Simulation summary

Formula, System, Functional, Lowest Wiberg bond order from W to F, Highest Wiberg bond order from W to F, Wiberg bond order from W to oxo, Wiberg bond order from W to hydroxide, Wiberg bond order from W to water
aqueous [WOF3(OH)(H2O)], "distorted octahedral, singlet", ωB97M-V/SMD//B3LYP-D4 with no outer waters, 0.63, 0.67, 1.87, 0.99, 0.21